Simulation summary

According to DFT (r2SCAN), an O atom (bonded to 3 In; 3.54 Å from the defect) at an O vacancy holding one H (charge +1; as H on metal; the missing O was bonded to 3 In and 1 Ga; nearest metals In at 2.1 Å, Ga at 2.2 Å, In at 2.2 Å, In at 2.5 Å and In at 3.4 Å) in amorphous In-Ga oxide (In:Ga = 3:1) (remark: such values missed their lab check; a learned potential made the glass) has an electric quadrupole coupling constant C_Q of the O-17 nucleus of 4.23 MHz and a quadrupolar asymmetry of 0.44.

At the LAK on r²SCAN geometries level, an O atom (bonded to 2 Ga and 1 Zn; 2.76 Å from the defect) at an O vacancy holding one H (charge +1; as H on metal; the missing O was bonded to 2 Ga and 1 Zn; nearest metals Ga at 1.8 Å, Ga at 2.7 Å, Zn at 3.0 Å, Zn at 3.5 Å and Ga at 3.6 Å) in gallium zinc oxide (amorphous, 1 Ga per 1 Zn) (remark: such values missed their lab check; a learned potential made the glass) shows an electric quadrupole coupling constant C_Q of the O-17 nucleus of 4.63 MHz.

According to LAK on r²SCAN geometries, an O atom (bonded to 1 In and 2 Ga; 3.45 Å from the defect) at interstitial H (charge +1; as a hydroxyl; nearest metals Ga at 2.4 Å, Ga at 2.5 Å, In at 2.6 Å, In at 2.6 Å and In at 2.7 Å) in indium gallium oxide (amorphous, 1 In per 1 Ga) (remark: such values missed their lab check; a learned potential made the glass) has an electric quadrupole coupling constant C_Q of the O-17 nucleus of 5.51 MHz.

At the DFT (r2SCAN) level, an O atom (bonded to 2 In and 2 Ga; to 2 Ga and 1 Zn without the defect; 1.70 Å from the defect) at an O vacancy with one H 4.1 Å away (charge -1; as H on metal; the missing O was bonded to 2 Ga and 1 Zn; the metals nearest to the vacant site are In at 2.0 Å, In at 2.1 Å, In at 2.4 Å, Ga at 2.8 Å and Ga at 3.5 Å) in am-InGaZnO4 (remark: such values missed their lab check; a learned potential made the glass; it may ionize in a larger cell; metals trap two of the electrons, and in HSE06 such forms are almost never as stable as charge +1) shows an electric quadrupole coupling constant C_Q of the O-17 nucleus of 2.00 MHz and a quadrupolar asymmetry of 0.71.